DFT results

Crystal & Space group & Case & Theory & Remark & Substitution energy [eV] \\
\hline
Si$_2$CGe & P3m1 & substitutional arsenic on the carbon site (site 2 of 2), 1/8 substitution & DFT-PBEsol & - & -0.43 \\
HfSTe & P3m1 & P substituting for S, 1 in 9 & DFT (LDA) & doubtful: it includes the strain energy of another functional's geometry & 1.71 \\
MgZnO2 & P3m1 & Cu substituting for Zn (site 2 of 2), 1 in 8 & DFT-PBEsol & - & 2.64 \\
NaSn5 & P-421m & Sb substituting for Sn (9-fold site), 1 in 20 & DFT-PBEsol & doubtful & 0.03 \\
Sn$_2$Pb$_2$S$_3$Se & R3m & substitutional arsenic on the sulfur site (next to 6 Sn), 1/12 substitution & MACE-MPA-0 (machine-learned potential) & - & 0.95 \\
Sn3Si3N8 & P-6 & C substituting for N (next to 3 Si), 1 in 16 & DFT (r2SCAN) & - & 3.36 \\
VPt3 & Pm-3m & Fe substituting for V, 1 in 8 & DFT-PBE & - & 0.84 \\
Cd3Se2Te & P21 & S substituting for Se (site 1 of 2), 1 in 8 & LAK & doubtful: it includes the strain energy of another functional's geometry & -0.14 \\
InSc$_2$N$_3$ & P$\bar{3}$m1 & substitutional tin on the indium site, 1/8 substitution & DFT (r2SCAN) & - & 0.77 \\
Ga$_4$InSb$_5$ & Cm & substitutional zinc on the gallium site (site 2 of 4), 1/12 substitution & PBEsol+D3(BJ) & doubtful: it includes the strain energy of another functional's geometry & 0.61 \\
MoWTe$_4$ & Pm & substitutional bismuth on the tellurium site (site 4 of 8), 1/16 substitution & PET-OMat-S (machine-learned potential) & doubtful: it includes the strain energy of another functional's geometry & 1.24 \\
SnSi$_5$ & P3m1 & substitutional arsenic on the tin site, 1/4 substitution & WC & doubtful: it includes the strain energy of another functional's geometry & -0.15 \\
AlB2 & P6/mmm & Fe substituting for Al, 1 in 8 & DFT-PBE & doubtful: it includes the strain energy of another functional's geometry & -0.14 \\
Pb4CdSnTe6 & P-3m1 & Sb substituting for Pb (site 2 of 2), 1 in 12 & PET-OMat-S (machine-learned potential) & - & 0.77 \\
HgTe & P3221 & As substituting for Te, 1 in 12 & DFT-PBEsol & doubtful: it includes the strain energy of another functional's geometry & 0.21 \\
Ga$_2$NP & P$\bar{4}$m2 & substitutional sulfur on the nitrogen site, 1/8 substitution & MS2 & doubtful: it includes the strain energy of another functional's geometry & -1.24 \\
SbNbS4 & P-6m2 & Hf substituting for Nb, 1 in 4 & vdW-DF-cx & doubtful: it includes the strain energy of another functional's geometry & -0.76 \\
Zn$_2$CdS$_2$Se & P3m1 & substitutional indium on the zinc site (next to 3 S and 1 Se), 1/8 substitution & DFT-PBEsol & - & 1.21 \\
Ti$_2$CSn MAX phase & P6$_3$/mmc & substitutional gallium on the tin site, 1/8 substitution & DFT-PBE & - & -0.32 \\
cubic strontium titanium trioxide & - & substitutional silver on the strontium site, 1/8 substitution & vdW-DF-cx & doubtful: it includes the strain energy of another functional's geometry & 8.08 \\
Mo$_2$WC$_3$ & P$\bar{6}$m2 & substitutional vanadium on the tungsten site, 1/4 substitution & DFT (LDA) & - & 0.13 \\
In2GaSbAs2 & P3m1 & Al substituting for Ga, 1 in 4 & PBE+D3(BJ) & doubtful: it includes the strain energy of another functional's geometry & -0.02 \\
VWSe$_2$Te$_2$ & P$\bar{6}$m2 & substitutional sulfur on the selenium site, 1/8 substitution & optB86b-vdW & doubtful: it includes the strain energy of another functional's geometry & -0.52 \\
AlGa$_3$In$_2$N$_6$ & Cm & substitutional germanium on the indium site (site 2 of 2), 1/6 substitution & BLYP & doubtful: it includes the strain energy of another functional's geometry & 0.71 \\
FeSi-type rhodium monogermanide & - & substitutional antimony on the germanium site, 1/16 substitution & rev-vdW-DF2 & doubtful: it includes the strain energy of another functional's geometry & 0.76 \\
Pd$_5$Ti$_3$ & P4/mmm & substitutional scandium on the titanium site (next to 10 Pd and 4 Ti), 1/12 substitution & DFT-PBE & doubtful: it includes the strain energy of another functional's geometry & -0.45 \\
TiCu$_3$NaSe$_4$ & P$\bar{4}$3m & substitutional magnesium on the sodium site, 1/4 substitution & PET-OMat-S (machine-learned potential) & - & 0.61 \\
Hg$_2$CdTe$_3$ & P3m1 & substitutional arsenic on the tellurium site (next to 4 Hg), 1/12 substitution & DFT-PBE & - & 0.97 \\
α-ditantalum carbide & P$\bar{3}$m1 & substitutional vanadium on the tantalum site, 1/18 substitution & PET-MAD-S 1.6 (machine-learned potential) & - & 0.42 \\
Zn$_4$CdMgO$_6$ & P1 & substitutional manganese on the zinc site (site 4 of 4), 1/8 substitution & DFT-PBEsol & - & 0.47 \\
Na2PdC2 & P-3m1 & As substituting for C, 1 in 12 & MACE-MPA-0+D3(BJ) (machine-learned potential) & - & 1.52 \\
ordered In$_{0.5}$Ga$_{0.25}$Al$_{0.25}$Sb & Pmm2 & Zn$_\text{Ga}$ center, 1/4 substitution & DFT-PBEsol & doubtful & 0.27 \\